{"compound": "CuTi", "space_group": "P-6m2", "system": "under biaxial strain of -2.4% in the (0001) plane", "method": "EAM (force field)", "remark": "doubtful: it relaxed to a cell whose proportions differ from the given one's by over 8%; without LO-TO splitting", "top zone-centre optical mode [cm-1]": 285}
{"compound": "VTa4TiC4", "space_group": "C2/m", "system": "(001) in-plane biaxial strain of +2%, no out-of-plane cell relaxation", "method": "DFT (PBEsol)", "electronic density of states near the Fermi level (within about 0.2 eV) [states/eV per atom]": 0.274, "ΔE vs. the undeformed cell [meV atom⁻¹]": 18.50, "mean in-plane stress σ_∥ (positive = tensile) [GPa]": 11.97}